First-principles data

LAK on r2SCAN geometries predicts that a Zn atom (bonded to 4 O; 2.91 Å from the defect) at interstitial H (charge +1; as a hydroxyl; nearest metals Zn at 2.4 Å, In at 2.6 Å, In at 2.7 Å, Zn at 2.9 Å and Zn at 3.0 Å) in InGaZnO4 quenched into the amorphous state at 3 K ps⁻¹ (remark: such values missed their lab check; a learned potential made the glass; the sign means little, as η is near 1) has a nuclear quadrupole coupling constant C_Q of ⁶⁷Zn of 11.5 MHz.